Simulation summary

transition-state theory on HSE06-D3(BJ)//r2SCAN+rVV10 predicts that HfCl4 adsorbed on α-cristobalite SiO2(101) with 4.9 Si-H per nm² (1.63 nm² cell) (remark: not checked against measurements) has a log10 k_des (k_des in s⁻¹) for desorption of the intact molecule at 150 °C of 10.9, a log10 k_des (k_des in s⁻¹) for desorption of the intact molecule at 250 °C of 11.9, a log10 k_des (k_des in s⁻¹) for desorption of the intact molecule at 350 °C of 12.6 and a log10 k_des (k_des in s⁻¹) for desorption of the intact molecule at 450 °C of 13.1.

r2SCAN ΔSCF on r2SCAN+rVV10 geometries gives a B atom (in B2H5; bonded to 3 H and B, and to O of the surface) of reacted B2H6 (split into B2H5 (on O) and H (on Ga)) on a-InGaZnO4 with OH coverage of 6.9 nm⁻² (surface concentration Γ = 0.86 nm⁻²) (remark: its lab check passed, but had no case like this; one small patch, and a learned potential made the glass; the surface is metastable, as it has a lower form; other products may be lower) a B 1s BE (vs. E_vac of the adsorbate-free surface, one-point calibration to experiment) of 196.63 eV.